r²SCAN predicts that Sb2Ti4O11 (C2/m) has an ω_max(Γ) of the simulation cell of 924.5 cm⁻¹. HSE predicts that BP (P6̄m2, hexagonal) (remark: doubtful: it includes the strain energy of another functional's geometry) has a heat of formation of 1.0 eV/atom. In experiments on BP (phase not stated), the formation enthalpy is -27.6 kcal/mol, or -0.598 eV/atom (298 K, crystalline, fluorine bomb calorimetry).